Computed values

formula	symmetry	case	functional	remark	substitution energy E_sub [eV]
hexagonal Sc5Si3	#193	In on the Sc site (8-fold site), 1/30 substitution	r2SCAN	-	1.75
orthorhombic ZnGaNO	#29	Ge on the Ga site, 1/8 substitution	SOGGA	doubtful: it includes the strain energy of another functional's geometry	1.20
tetragonal LaYAgZn	#99	Zr on the Y site, 1/8 substitution	r2SCAN	-	0.78
CaF2-type cobalt disilicide	-	Ge on the Co site, 1/8 substitution	r2SCAN+rVV10	-	2.53
cubic Mn (manganese metal)	#225	substitutional Cr, 1/27 substitution	r2SCAN	-	0.57
hexagonal Ta3AsP2	#187	Bi on the P site, 1/8 substitution	AM05	doubtful: it includes the strain energy of another functional's geometry	4.63
orthorhombic ordered PbSe0.25Te0.75	#47	Sb on the Pb site (site 2 of 3), 1/16 substitution	r2SCAN+SOC	doubtful: it includes the strain energy of another functional's geometry	0.87
trigonal PtNiCuAl3	#156	Ag on the Cu site, 1/6 substitution	r2SCAN+SOC	-	0.81
monoclinic LaYTa2O8	#5	Nb on the Ta site (site 1 of 2), 1/4 substitution	LDA	doubtful: it includes the strain energy of another functional's geometry	0.49
tetragonal Mg2Ir5B2Ge	#127	P on the B site, 1/8 substitution	PBEsol	doubtful	1.00
hexagonal MgCu5	#191	Zn on the Mg site, 1/6 substitution	PBEsol	-	0.90
trigonal Mg2SiO4 (dimagnesium silicate)	#164	Ir on the Mg site (site 1 of 2), 1/12 substitution	r2SCAN	-	8.30
rhombohedral BaAu2In	#166	Sr on the Ba site, 1/8 substitution	PBEsol	-	0.05
tetragonal Co8Si	#139	Fe on the Co site (next to 11 Co and 1 Si), 1/24 substitution	r2SCAN+rVV10	doubtful: it includes the strain energy of another functional's geometry	-0.04
OII-hafnium dioxide	-	In on the Hf site, 1/8 substitution	r2SCAN+rVV10	doubtful: it includes the strain energy of another functional's geometry	8.13
RbI3	Pnma	Na substituting for Rb, 1 in 8	r2SCAN	-	0.96
trigonal ordered CdS0.125Se0.375Te0.5	#156	P on the Se site (site 2 of 3), 1/9 substitution	HSE06	doubtful: it includes the strain energy of another functional's geometry	2.39
orthorhombic TaIr	#51	Cu on the Ir site (site 1 of 2), 1/12 substitution	PET-OMat-S (machine-learned potential)	-	1.44
half-Heusler ZrRuSb	-	Pb on the Sb site, 1/8 substitution	r2SCAN	-	1.56
CrB-type niobium monoboride	#63	Al on the B site, 1/14 substitution	SOGGA11	doubtful: it includes the strain energy of another functional's geometry	2.40
monoclinic Cu2GeSSe2	#8	P on the S site, 1/6 substitution	optB88-vdW	doubtful: it includes the strain energy of another functional's geometry	0.51
Ta3Zn2N	P4132	Se substituting for N, 1 in 4	r2SCAN+D3(BJ)	-	4.69
hexagonal FrZnAs	#187	Ga on the Zn site, 1/12 substitution	r2SCAN	-	0.69
La2GeI2	-	Br on the I site in a sheet, 1/14 substitution	r2SCAN	-	-0.57
Sr3ScTi2O9	P-3m1	F substituting for O (next to 2 Ti), 1 in 18	HSE06	-	-4.17
tetragonal Mn2FeCo2Ni7	#99	Li on the Mn site (next to 12 Ni), 1/8 substitution	r2SCAN	-	1.09
1T-niobium(IV) telluride	-	Ti on the Nb site, 1/9 substitution	r2SCAN+D3(BJ)	-	-0.98
tetragonal Ca4Pd2N	#139	H on the N site, 1/5 substitution	HSE06	-	0.51
tetragonal SnGe5	#115	P on the Ge site (site 3 of 6), 1/20 substitution	r2SCAN	-	0.61
Sr4CaB3N6	Im-3m	P substituting for N, 1 in 12	HSE06	doubtful: it includes the strain energy of another functional's geometry	1.59
2H Cu3Al martensite	-	Au on the Al site, 1/8 substitution	PBEsol	-	0.76
orthorhombic NbMo3S4Se4	#25	I on the S site (next to 3 Mo), 1/16 substitution	PET-OMat-S (machine-learned potential)	doubtful: it includes the strain energy of another functional's geometry	1.31